Simulation summary

compound  symmetry  system  method  mean-field Curie temperature by linear response [K]  Curie-Weiss temperature by linear response [K]  magnon bandwidth by linear response [meV]  measured
MnAs  P63/mmc  transition: Curie  r2SCAN linear response  779  779  175  MnAs (NiAs type, P63/mmc): Curie-Weiss temperature = 270 K (approximate, from high-temperature NiAs-type region above 398 K)